Crystal  Space group  System  Functional  Remark  Work function φ [eV]
NiSi<sub>2</sub>Ti(100) slab  Pmn2<sub>1</sub>  7.6 Å slab  r²SCAN  -  4.3
CoGeNiSi(010) slab  Pmc2<sub>1</sub>  5.8 Å slab  r²SCAN  -  4.3
ScInN2  R-3m  (11-20) surface, 8.2 Å film  GGA-PBE  -  4.0
Al<sub>2</sub>In<sub>2</sub>Se<sub>3</sub>Te<sub>3</sub>  -  neutral Te<sub>In</sub> (5-fold site) in a sheet, supercell size: 20 atoms  GGA-PBEsol  doubtful  4.9
CoFeNiPt(110) slab  P4mm  5.5 Å slab  LDA  -  5.3
Nb<sub>2</sub>O<sub>8</sub>VW(010) slab  Cmm2  10.2 Å slab  HSE  not the ground state; doubtful: this k-mesh is coarse for a metal  4.3
CoPtSi<sub>2</sub>(010) slab  Pmc2<sub>1</sub>  17.7 Å slab  LDA  -  4.9
WC-type CCr(11-20) slab  -  6.7 Å slab  PW91  doubtful  4.3